Q: What does DFT (PBEsol) give for a neutral V_{Ge} center (site 2 of 2) in La8Ge5As (space group I-4) (28-atom host supercell)?
A: The density of states within about 0.4 eV of the Fermi energy is 0.820 states/eV per atom.

Task: estimate the DFT (PBEsol) result for the (010) surface of Pb5SSe2Te2 (space group I4mm) (9.3 Å film).
Answer: valence band maximum below the vacuum level 4.5 eV

Q: What does r2SCAN meta-GGA give for Cd5RuTe6 (space group P1) (close pair)?
A: The computed occupied-unoccupied gap is 0.000 eV.

Task: estimate the vdW-DF3-opt1 result for a neutral Cu interstitial in CsCuSe4 (space group P212121) (48-atom cell, from the pure elements) (remark: doubtful: it includes the strain energy of another functional's geometry).
Answer: formation energy E_f 0.5 eV